Compound & Space group & System & Method & Remark & Isotropic ²⁹Si hyperfine coupling a [MHz] & Axial ²⁹Si hyperfine coupling b (A∥ = a + 2b) [MHz] \\
\hline
diamond cubic silicon & Fd$\bar{3}$m, cubic & H$_{i}$–Au$_{Si}$ center, charge 0, spin 1, about Cs symmetry, nucleus: Si with 3 Si at 2.33 to 2.35 Å and 1 Au at 2.36 Å, 2.36 Å from the atom with the most spin & r2SCAN on HSE06 geometries & the ground state is unsure; the isotropic part lacks core polarization & -11.9 & -5.48 \\